Relaxed structures from a DFT study of HCHO adsorbed on Mo(110) precovered with 3.6 PF3 per nm²

They can include metastable forms and reference structures, such as a clean host or a free molecule. Learned potentials proposed many of the starting structures, and made any amorphous part.

A slab (CF12H2Mo64OP4), relaxed in rev-vdW-DF2 with the first 32 atoms held:
84
Lattice="10.9074 0 0 -3.6358 10.2836 0 0 0 22.5" pbc="T T F"
Mo 0 0 6
Mo 2.727 0 6
Mo 5.454 0 6
Mo 8.181 0 6
Mo -0.909 2.571 6
Mo 1.818 2.571 6
Mo 4.545 2.571 6
Mo 7.272 2.571 6
Mo -1.818 5.142 6
Mo 0.909 5.142 6
Mo 3.636 5.142 6
Mo 6.363 5.142 6
Mo -2.727 7.713 6
Mo 0 7.713 6
Mo 2.727 7.713 6
Mo 5.454 7.713 6
Mo 0.909 1.285 8.226
Mo 3.636 1.285 8.226
Mo 6.363 1.285 8.226
Mo 9.089 1.285 8.226
Mo 0 3.856 8.226
Mo 2.727 3.856 8.226
Mo 5.454 3.856 8.226
Mo 8.181 3.856 8.226
Mo -0.909 6.427 8.226
Mo 1.818 6.427 8.226
Mo 4.545 6.427 8.226
Mo 7.272 6.427 8.226
Mo -1.818 8.998 8.226
Mo 0.909 8.998 8.226
Mo 3.636 8.998 8.226
Mo 6.363 8.998 8.226
Mo 4.542 2.546 10.446
Mo 9.086 5.115 10.444
Mo 5.433 7.699 10.443
Mo 7.263 10.281 10.42
Mo 2.722 0.002 10.473
Mo 8.167 0.002 10.491
Mo -0.908 2.57 10.482
Mo 1.818 2.578 10.467
Mo 7.276 2.591 10.451
Mo 0.914 5.139 10.494
Mo 3.666 5.149 10.456
Mo 6.373 5.154 10.462
Mo 0.007 7.729 10.455
Mo 2.732 7.722 10.479
Mo 8.181 7.706 10.487
Mo 1.802 10.278 10.458
Mo 0.893 1.241 12.583
Mo 9.092 1.315 12.616
Mo 2.744 3.849 12.638
Mo 8.226 3.861 12.617
Mo 1.875 6.446 12.586
Mo 7.297 6.413 12.601
Mo 4.549 6.453 12.625
Mo -1.816 8.98 12.625
Mo 0.867 9.036 12.626
Mo 3.649 9.008 12.63
Mo 6.356 9.02 12.636
Mo 3.583 1.317 12.661
Mo 6.336 1.276 12.665
Mo 0.001 3.879 12.689
Mo 5.466 3.872 12.663
Mo -0.872 6.46 12.674
O 1.513 3.551 14.277
C 2 2.2 14.356
H 1.11 1.537 14.639
P 0.038 7.026 14.721
P 5.252 4.611 14.865
P 6.818 9.158 14.934
P 6.462 0.833 14.968
F 4.534 6.071 15.109
F 1.525 6.438 15.127
F 0.488 8.569 15.097
H 2.703 2.082 15.197
F -2.55 9.225 15.431
F 3.331 9.672 15.472
F 9.98 0.124 15.805
F 6.498 4.919 15.8
F 5.16 0.872 15.883
F 7.381 1.693 15.932
F 4.386 3.855 15.962
F 6.372 8.039 15.96
F -0.605 6.736 16.14

A slab (CF12H2Mo64OP4), relaxed in rev-vdW-DF2 with the first 32 atoms held:
84
Lattice="10.9074 0 0 -3.6358 10.2836 0 0 0 22.5" pbc="T T F"
Mo 0 0 6
Mo 2.727 0 6
Mo 5.454 0 6
Mo 8.181 0 6
Mo -0.909 2.571 6
Mo 1.818 2.571 6
Mo 4.545 2.571 6
Mo 7.272 2.571 6
Mo -1.818 5.142 6
Mo 0.909 5.142 6
Mo 3.636 5.142 6
Mo 6.363 5.142 6
Mo -2.727 7.713 6
Mo 0 7.713 6
Mo 2.727 7.713 6
Mo 5.454 7.713 6
Mo 0.909 1.285 8.226
Mo 3.636 1.285 8.226
Mo 6.363 1.285 8.226
Mo 9.089 1.285 8.226
Mo 0 3.856 8.226
Mo 2.727 3.856 8.226
Mo 5.454 3.856 8.226
Mo 8.181 3.856 8.226
Mo -0.909 6.427 8.226
Mo 1.818 6.427 8.226
Mo 4.545 6.427 8.226
Mo 7.272 6.427 8.226
Mo -1.818 8.998 8.226
Mo 0.909 8.998 8.226
Mo 3.636 8.998 8.226
Mo 6.363 8.998 8.226
Mo 4.542 2.546 10.445
Mo 9.086 5.115 10.444
Mo 5.433 7.699 10.444
Mo 7.263 10.28 10.42
Mo 2.722 0.001 10.473
Mo 8.167 0.003 10.492
Mo -0.908 2.57 10.482
Mo 1.818 2.578 10.467
Mo 7.276 2.591 10.45
Mo 0.914 5.139 10.494
Mo 3.666 5.149 10.456
Mo 6.374 5.154 10.461
Mo 0.007 7.729 10.456
Mo 2.732 7.722 10.479
Mo 8.181 7.706 10.488
Mo 1.803 10.278 10.459
Mo 0.891 1.242 12.581
Mo 9.092 1.316 12.616
Mo 2.743 3.848 12.638
Mo 8.226 3.861 12.616
Mo 1.876 6.445 12.586
Mo 7.297 6.412 12.6
Mo 4.549 6.452 12.626
Mo -1.815 8.981 12.627
Mo 0.867 9.036 12.626
Mo 3.65 9.007 12.633
Mo 6.356 9.02 12.636
Mo 3.583 1.317 12.66
Mo 6.334 1.277 12.666
Mo 0.001 3.879 12.689
Mo 5.465 3.872 12.661
Mo -0.871 6.46 12.675
O 1.513 3.548 14.277
C 2 2.198 14.354
H 1.108 1.534 14.636
P 0.042 7.023 14.721
P 5.248 4.597 14.869
P 6.851 9.129 14.927
P 6.487 0.808 14.96
F 4.542 6.06 15.118
F 1.53 6.436 15.125
F 0.493 8.566 15.097
H 2.703 2.078 15.195
F -2.505 9.219 15.397
F 3.348 9.633 15.438
F 10.008 0.066 15.833
F 6.493 4.886 15.81
F 5.199 0.848 15.895
F 7.43 1.643 15.923
F 6.452 7.981 15.941
F 4.372 3.841 15.958
F -0.599 6.733 16.141

A slab (CF12H2Mo64OP4), relaxed in rev-vdW-DF2 with the first 32 atoms held:
84
Lattice="10.9074 0 0 -3.6358 10.2836 0 0 0 22.5" pbc="T T F"
Mo 0 0 6
Mo 2.727 0 6
Mo 5.454 0 6
Mo 8.181 0 6
Mo -0.909 2.571 6
Mo 1.818 2.571 6
Mo 4.545 2.571 6
Mo 7.272 2.571 6
Mo -1.818 5.142 6
Mo 0.909 5.142 6
Mo 3.636 5.142 6
Mo 6.363 5.142 6
Mo -2.727 7.713 6
Mo 0 7.713 6
Mo 2.727 7.713 6
Mo 5.454 7.713 6
Mo 0.909 1.285 8.226
Mo 3.636 1.285 8.226
Mo 6.363 1.285 8.226
Mo 9.089 1.285 8.226
Mo 0 3.856 8.226
Mo 2.727 3.856 8.226
Mo 5.454 3.856 8.226
Mo 8.181 3.856 8.226
Mo -0.909 6.427 8.226
Mo 1.818 6.427 8.226
Mo 4.545 6.427 8.226
Mo 7.272 6.427 8.226
Mo -1.818 8.998 8.226
Mo 0.909 8.998 8.226
Mo 3.636 8.998 8.226
Mo 6.363 8.998 8.226
Mo 2.739 0.017 10.438
Mo 7.265 2.578 10.412
Mo 5.47 7.73 10.44
Mo 8.172 7.698 10.446
Mo 8.172 0.004 10.481
Mo 1.796 2.583 10.482
Mo 4.552 2.583 10.47
Mo 9.988 2.564 10.472
Mo 3.636 5.131 10.45
Mo 6.362 5.142 10.494
Mo -1.786 5.154 10.463
Mo 0.911 5.151 10.488
Mo -0.011 7.717 10.469
Mo 2.729 7.711 10.491
Mo -3.631 10.268 10.458
Mo 1.81 10.267 10.454
Mo 0.909 1.303 12.635
Mo 3.606 1.3 12.589
Mo 9.066 1.268 12.598
Mo 2.761 3.798 12.645
Mo 8.183 3.825 12.639
Mo -0.932 6.428 12.625
Mo 7.26 6.426 12.611
Mo 1.768 6.479 12.596
Mo -1.85 8.983 12.639
Mo 0.911 9.014 12.641
Mo 3.674 9.011 12.614
Mo 6.352 8.998 12.607
Mo 6.33 1.233 12.664
Mo 5.409 3.849 12.653
Mo 4.547 6.415 12.651
Mo 0.005 3.871 12.755
O 1.416 3.875 14.344
C 0.703 2.681 14.531
H 1.389 1.788 14.683
P 5.586 0.584 14.772
P 3.782 6.559 14.854
P 7.853 3.822 14.967
P -2.003 8.6 14.953
F 1.302 9.344 15.012
F 2.147 6.539 15.059
H -0.006 2.742 15.367
F 4.348 1.303 15.513
F 6.389 3.713 15.604
F 7.539 8.085 15.605
F -1.058 7.539 15.681
F 8.328 5.058 15.845
F 4.025 7.827 15.781
F 8.512 2.696 15.884
F 4.061 5.465 15.962
F -1.756 9.787 15.983
F 6.5 0.501 16.068

A slab (CF12H2Mo64OP4), relaxed in rev-vdW-DF2 with the first 32 atoms held:
84
Lattice="10.9074 0 0 -3.6358 10.2836 0 0 0 22.5" pbc="T T F"
Mo 0 0 6
Mo 2.727 0 6
Mo 5.454 0 6
Mo 8.181 0 6
Mo -0.909 2.571 6
Mo 1.818 2.571 6
Mo 4.545 2.571 6
Mo 7.272 2.571 6
Mo -1.818 5.142 6
Mo 0.909 5.142 6
Mo 3.636 5.142 6
Mo 6.363 5.142 6
Mo -2.727 7.713 6
Mo 0 7.713 6
Mo 2.727 7.713 6
Mo 5.454 7.713 6
Mo 0.909 1.285 8.226
Mo 3.636 1.285 8.226
Mo 6.363 1.285 8.226
Mo 9.089 1.285 8.226
Mo 0 3.856 8.226
Mo 2.727 3.856 8.226
Mo 5.454 3.856 8.226
Mo 8.181 3.856 8.226
Mo -0.909 6.427 8.226
Mo 1.818 6.427 8.226
Mo 4.545 6.427 8.226
Mo 7.272 6.427 8.226
Mo -1.818 8.998 8.226
Mo 0.909 8.998 8.226
Mo 3.636 8.998 8.226
Mo 6.363 8.998 8.226
Mo 3.643 5.137 10.435
Mo -1.801 5.154 10.437
Mo -0.012 7.699 10.434
Mo 5.453 7.714 10.415
Mo 7.258 10.28 10.422
Mo 2.729 0.001 10.484
Mo 5.461 0.023 10.459
Mo 1.821 2.577 10.467
Mo 4.541 2.575 10.466
Mo 7.262 2.558 10.459
Mo 9.99 2.57 10.491
Mo 0.923 5.132 10.489
Mo 6.369 5.145 10.49
Mo 2.729 7.717 10.496
Mo 8.167 7.719 10.475
Mo 4.554 10.273 10.49
Mo 0.878 1.24 12.566
Mo 6.336 1.317 12.576
Mo 2.752 3.846 12.626
Mo 5.437 3.841 12.629
Mo -0.895 6.417 12.585
Mo 4.517 6.395 12.636
Mo 7.29 6.398 12.63
Mo 1.791 6.465 12.622
Mo -1.784 8.966 12.623
Mo 3.65 9.014 12.648
Mo 6.35 8.982 12.647
Mo 3.577 1.331 12.688
Mo 9.105 1.264 12.653
Mo 8.199 3.833 12.656
Mo 0.019 3.902 12.692
Mo 0.917 9.064 12.651
O 1.502 3.541 14.267
C 1.975 2.19 14.351
H 1.07 1.523 14.61
P 7.096 8.614 14.831
P 8.323 3.21 14.899
P 3.918 6.103 14.881
P 1.309 9.439 14.927
F 8.886 1.708 15.239
H 2.652 2.067 15.213
F 2.336 6.239 15.249
F -2.268 9.05 15.183
F 7.25 7.143 15.46
F 2.801 9.398 15.525
F 4.562 0.548 15.631
F 4.129 4.736 15.676
F 7.05 3.089 15.842
F 9.256 3.954 15.944
F 4.424 7.049 16.048
F 0.647 8.513 16.029
F 6.47 9.291 16.117

A slab (CF12H2Mo64OP4), relaxed in rev-vdW-DF2 with the first 32 atoms held:
84
Lattice="10.9074 0 0 -3.6358 10.2836 0 0 0 22.5" pbc="T T F"
Mo 0 0 6
Mo 2.727 0 6
Mo 5.454 0 6
Mo 8.181 0 6
Mo -0.909 2.571 6
Mo 1.818 2.571 6
Mo 4.545 2.571 6
Mo 7.272 2.571 6
Mo -1.818 5.142 6
Mo 0.909 5.142 6
Mo 3.636 5.142 6
Mo 6.363 5.142 6
Mo -2.727 7.713 6
Mo 0 7.713 6
Mo 2.727 7.713 6
Mo 5.454 7.713 6
Mo 0.909 1.285 8.226
Mo 3.636 1.285 8.226
Mo 6.363 1.285 8.226
Mo 9.089 1.285 8.226
Mo 0 3.856 8.226
Mo 2.727 3.856 8.226
Mo 5.454 3.856 8.226
Mo 8.181 3.856 8.226
Mo -0.909 6.427 8.226
Mo 1.818 6.427 8.226
Mo 4.545 6.427 8.226
Mo 7.272 6.427 8.226
Mo -1.818 8.998 8.226
Mo 0.909 8.998 8.226
Mo 3.636 8.998 8.226
Mo 6.363 8.998 8.226
Mo 2.733 0.028 10.434
Mo 8.172 0 10.415
Mo 4.537 2.559 10.436
Mo 6.38 5.151 10.449
Mo 5.454 0.004 10.492
Mo -0.891 2.595 10.451
Mo 1.817 2.58 10.467
Mo 7.271 2.57 10.495
Mo -1.807 5.13 10.488
Mo 0.921 5.133 10.482
Mo 3.664 5.15 10.453
Mo -0.002 7.717 10.485
Mo 2.719 7.703 10.457
Mo 5.448 7.717 10.479
Mo 8.172 7.694 10.456
Mo 7.244 10.267 10.452
Mo 0.882 1.228 12.602
Mo 3.573 1.299 12.65
Mo 6.32 1.286 12.626
Mo 9.066 1.266 12.643
Mo 8.225 3.839 12.63
Mo 2.759 3.856 12.638
Mo 5.45 3.869 12.649
Mo -0.847 6.373 12.629
Mo 4.561 6.427 12.603
Mo 7.271 6.426 12.618
Mo 1.836 6.452 12.616
Mo -1.869 8.955 12.649
Mo 0.859 9.046 12.61
Mo 6.343 8.999 12.62
Mo 0.014 3.862 12.692
Mo 3.609 8.947 12.675
O 1.522 3.489 14.267
C 2.017 2.137 14.358
H 1.156 1.465 14.694
P -2.083 7.959 14.727
P 2.821 8.267 14.762
P 8.979 1.107 14.996
P 5.648 4.046 14.987
F 2.171 6.736 14.975
F 7.519 7.03 15.11
H 2.762 2.042 15.167
F -1.03 6.801 15.219
F 1.553 8.969 15.478
F 7.076 4.076 15.697
F 5.061 5.321 15.74
F 5.991 10.139 15.743
F 7.596 1.081 15.786
F 9.682 2.221 15.888
F 4.992 2.956 15.943
F 3.704 8.178 16.077
F -2.065 8.745 16.106
